Simulation summary

r2SCAN+rVV10 predicts that a free-standing (001) slab of polar orthorhombic (Pca21) HfO2 with 6 cation layers (bulk P ∥ c, 1×2 cell, 3 × [F⁻(ads) on the +P face, substitutional F_O on the −P face] per 52 Å² cell) (remark: the same calculation in HSE06 missed its lab check; it may have no barrier to the lower form; only metastable; the k-mesh can miss a band edge) has an ionization energy from the bulk VBM at the positive polar surface of 7.74 eV and a bulk-referenced IP on the negative side of the polarization of 8.33 eV.